Calculated properties

With PBEsol, we obtain for Ga4PAs2Sb in P3m1 a calculated E_LUMO − E_HOMO of 0.000 eV. With PBEsol, we obtain for a neutral Zr-on-Hf antisite in HfZrSe3Te in C2/m (36-atom cell) a calculated E_LUMO − E_HOMO of 0.000 eV. With r2SCAN-L, we obtain for Fe substituting for Sn in Ruddlesden–Popper Ba3Sn2O7 (1 in 4) a calculated E_LUMO − E_HOMO of 0.047 eV. Calculations on C substituting for P (9-fold site) in TiIrP in P31m (1 in 9) with HSE06 yield a calculated E_LUMO − E_HOMO of 0.000 eV. With LDA, we obtain for As substituting for Sb (site 3 of 3) in ordered In0.6Ga0.4Sb in F222 (1 in 15) a calculated E_LUMO − E_HOMO of 0.000 eV. With r2SCAN50, we obtain for a neutral S-on-Mn antisite (site 1 of 2) in graţianite (MnBi2S4) (28-atom cell) (remark: not the ground state) a calculated E_LUMO − E_HOMO of 1.895 eV, a net spin magnetic moment per cell of 13 μB and a maximum spin magnetic moment on a single atom of 4.632 μB. Calculations on Ni substituting for Rh in CoSb2-type rhodium diphosphide (1 in 12) with PBEsol yield a calculated E_LUMO − E_HOMO of 0.000 eV. With PBEsol, we obtain for a neutral Ge vacancy defect (next to 4 Se and 2 Te) in SnGe3Se2Te2 in Pm (32-atom cell) a calculated E_LUMO − E_HOMO of 0.000 eV. Calculations on Ru substituting for Ag in AgAlTe2 (silver aluminium telluride) in I-42d (25% Ru) with MS1 yield a calculated E_LUMO − E_HOMO of 0.000 eV. With HSE06, we obtain for Sn substituting for Al in AgAlSiS4 in I-4 (1 in 5) a calculated E_LUMO − E_HOMO of 0.710 eV, a net spin magnetic moment per cell of 1 μB and a maximum spin magnetic moment on a single atom of 0.206 μB. With evGW@r2SCAN, we obtain for Cl substituting for Se (site 1 of 3) in SeS in P1 (1 in 12) a calculated E_LUMO − E_HOMO of 1.516 eV. With PBEsol+D3, we obtain for B substituting for Si in SiTe2 in C2/c (1 in 12) a calculated E_LUMO − E_HOMO of 0.000 eV. With vdW-DF3-opt1, we obtain for Cd2Hg2Zn3Te7 in Cm a calculated E_LUMO − E_HOMO of 0.034 eV. Calculations on a neutral Mg-on-Hg antisite (next to 3 S and 1 Se) in MgHg3S3Se in R3m (32-atom cell) with PBEsol yield a calculated E_LUMO − E_HOMO of 0.000 eV. With B3LYP, we obtain for a neutral Cl vacancy defect in VCl3 (vanadium(III) chloride) in P-31m (24-atom cell) a calculated E_LUMO − E_HOMO of 0.880 eV, a net spin magnetic moment per cell of 13 μB and a maximum spin magnetic moment on a single atom of 2.101 μB. Calculations on P substituting for O (site 1 of 2) in MgY2HfO6 in R3 (1 in 24) with DD-RSH-CAM yield a calculated E_LUMO − E_HOMO of 3.091 eV, a net spin magnetic moment per cell of 1 μB and a maximum spin magnetic moment on a single atom of 0.420 μB. Calculations on Pb substituting for In (site 2 of 4) in In4Ga2AsSb5 in P3m1 (1 in 12) with r2SCAN yield a calculated E_LUMO − E_HOMO of 0.000 eV. With r2SCAN0, we obtain for Re substituting for Ge in chalcopyrite ZGP in I-42d (1 in 8) a calculated E_LUMO − E_HOMO of 1.423 eV, a net spin magnetic moment per cell of 1 μB and a maximum spin magnetic moment on a single atom of 0.568 μB. With WC, we obtain for SnSi2As4 in P-42m a calculated E_LUMO − E_HOMO of 0.000 eV. With rSCAN, we obtain for MgNbRuIr in F-43m a calculated E_LUMO − E_HOMO of 0.000 eV. With LDA, we obtain for In4P2AsSb in P3m1 a calculated E_LUMO − E_HOMO of 0.000 eV. Calculations on Si substituting for In (next to 1 As and 3 Sb) in In3Ga2AsSb4 in P1 (1 in 9) with PBEsol yield a calculated E_LUMO − E_HOMO of 0.000 eV. Calculations on P substituting for Se in Hf3S4SeTe in Cm (1 in 4) with SOGGA yield a calculated E_LUMO − E_HOMO of 0.000 eV. With r2SCAN, we obtain for Li substituting for Ge in thortveitite-type In2Ge2O7 in C2/m (1 in 6) a calculated E_LUMO − E_HOMO of 0.637 eV. Calculations on InAl3N3P in Pm with AM05 yield a calculated E_LUMO − E_HOMO of 0.000 eV. Calculations on stannite Ag2CdGeSe4 with SCAN+rVV10 yield a calculated E_LUMO − E_HOMO of 0.112 eV. Calculations on Ga substituting for B in Mg3BN3 (magnesium boron nitride) in P4/mmm (1 in 8) with DD-PBE0 yield a calculated E_LUMO − E_HOMO of 1.522 eV. Calculations on YHfCoAs2 in P6_3mc with WC yield a calculated E_LUMO − E_HOMO of 0.185 eV. Calculations on Sn substituting for Bi in K4Na2AsBi in P-6m2 (1 in 4) with r2SCAN+D3(BJ) (remark: doubtful: the moment doesn't fit the electron count, so bands are partly filled on this k-mesh) yield a calculated E_LUMO − E_HOMO of 0.000 eV. Calculations on Fe substituting for Ni (site 2 of 2) in kagome-staircase nickel orthovanadate (1 in 6) with HSE12 yield a calculated E_LUMO − E_HOMO of 2.778 eV, a net spin magnetic moment per cell of 14 μB and a maximum spin magnetic moment on a single atom of 3.572 μB. With CAM-B3LYP, we obtain for a neutral Zn vacancy (site 3 of 4) in Mg4Zn4S7Se in Pm (32-atom cell) a calculated E_LUMO − E_HOMO of 3.176 eV, a net spin magnetic moment per cell of 2 μB and a maximum spin magnetic moment on a single atom of 0.463 μB. With r2SCANh, we obtain for In3Ga3N2As4 in Cm (remark: doubtful) a calculated E_LUMO − E_HOMO of 0.185 eV.